Simulation summary

- hexagonal In3Ti4 in P6/mmm, no. 191: r2SCAN resistivity times mean free path along worst axis 28.7 ×10⁻¹⁶ Ω m²
- La3Pd2In3 in C2/m: r2SCAN states at the Fermi level per eV per atom of its element (La 5d) 0.83, states at the Fermi level per eV per atom of its element (La 4f) 0.076, states at the Fermi level per eV per atom of its element (Pd 4d) 0.16, states at the Fermi level per eV per atom of its element (In 5s) 0.036, states at the Fermi level per eV per atom of its element (In 5p) 0.37